DFT results

When KLaCd2O4 [#123] (under uniaxial strain of -0.5% in the [100] direction) is calculated with SevenNet-0 (machine-learned potential), the cell volume per atom is 17 Å^3/atom.
When K3ScI6 [#225] is calculated with PET-OMat-S (machine-learned potential), the cell volume per atom is 48 Å^3/atom.